{"formula": "YTiCu3Pd3", "sg": "Pm, No. 6", "xc": "r2SCAN", "energy of formation [eV/atom]": -0.4}
{"formula": "BaSe2O5", "sg": "C2/c, No. 15", "case": "ultrathin sheet, 2-layer slab", "xc": "r²SCAN+rVV10", "electron affinity [eV]": 2.8}
{"formula": "Mg5Rh4Bi", "sg": "P4/mmm, No. 123", "xc": "r2SCAN", "lattice constant a [Å]": 3.189, "lattice constant c [Å]": 16.60}
{"formula": "Ca2ScRh7P3", "sg": "I-4m2, No. 119", "xc": "HSE12s", "density of states within about 0.4 eV of the Fermi level [states/eV per atom]": 0.457}
{"formula": "InAl3PAs3", "sg": "P3m1, No. 156", "case": "(11-20)-oriented surface, 8.1 Å slab", "xc": "HISS", "calculated smallest direct gap [eV]": 2.581}
{"formula": "Zr2AlN MAX phase", "xc": "r2SCAN", "volume [Å³/atom]": 16}
{"formula": "RbLiSnF6", "sg": "P312, No. 149", "case": "neutral fluorine monovacancy, 27-atom cell, μ_i = μ_i(pure element)", "xc": "r²SCAN+D3(BJ)-ATM", "defect formation energy [eV]": 5.0}
{"formula": "AuCu2Zn", "sg": "Pmmm, No. 47", "case": "(110)-oriented surface, 17.4 Å slab", "xc": "LDA", "remark": "doubtful: it includes the strain energy of another functional's geometry", "surface energy [J/m2]": 1.4}